Calculated properties

Calculations on substitutional Br on the vanadium site (site 1 of 3) in Ba5V5O14 in P-3m1 (1 in 5) with DFT (LDA) yield a DOS near EF (about ±0.4 eV) of 0.444 states/eV per atom, a degree of spin polarisation around EF of 27.86 % and a largest local spin magnetic moment μ_spin of 0.291 Bohr magnetons.